Calculated properties

HfW3N4 [Cmmm] by PBE → theoretical density 15.38 g/cm^3, average nearest-neighbor distance 2.161 Å, a-axis lattice constant 5.686 Å, cell length b 8.668 Å, lattice constant c 3.444 Å, mean W-site bond distance (CN = 6) 2.200 Å
KBiTi2O6 [Fm-3m] by r2SCAN → theoretical density 6.197 g/cm^3, average nearest-neighbor distance 2.107 Å, a-axis lattice constant 7.783 Å, mean Bi-site bond distance (CN = 12) 2.752 Å; vs observed: K0.5Bi0.5TiO3 (alloy, tetragonal, P4mm): density 5.77 g/cm³ (ceramic, 298 K, X-ray density, powder XRD Rietveld)
PtIr3Ge4 [Pm] by PBEsol → theoretical density 14.17 g/cm^3, average nearest-neighbor distance 2.473 Å, a-axis lattice constant 5.556 Å, cell length b 3.577 Å, lattice constant c 6.265 Å, angle between the a and c axes of the conventional cell 90.24 deg
HfZrNb2N4 [Pmm2] by r2SCAN → theoretical density 9.474 g/cm^3, average nearest-neighbor distance 2.232 Å, a-axis lattice constant 3.063 Å, cell length b 5.515 Å, lattice constant c 5.309 Å, mean Zr-site bond distance (CN = 6) 2.261 Å
SbO2 (antimony(III,V) oxide) [P42/mnm] by r2SCAN → theoretical density 6.311 g/cm^3, average nearest-neighbor distance 2.126 Å, a-axis lattice constant 4.917 Å, lattice constant c 3.347 Å, closest interatomic contact involving antimony 2.126 Å; vs observed: SbO2 (cervantite, Pna21): density 6.64 g/cm³
Rb4GeS4 [P-43m], biaxial ε_∥ = -4.5%, (001) plane by PBEsol → theoretical density 3.399 g/cm^3, average nearest-neighbor distance 2.666 Å, minimum first-shell distance around Ge 2.233 Å, largest Ge–ligand distance in the first coordination shell 2.233 Å, strain component in the direction normal to (001) 2.863 %
Sb2Ge2Se2S3 [P3m1] by rev-vdW-DF2 → theoretical density 5.070 g/cm^3, average nearest-neighbor distance 2.738 Å, a-axis lattice constant 3.933 Å, lattice constant c 15.72 Å
Co3TlN [Pm-3m], (111)-layered antiferromagnetic order by PBE → theoretical density 11.29 g/cm^3, average nearest-neighbor distance 2.096 Å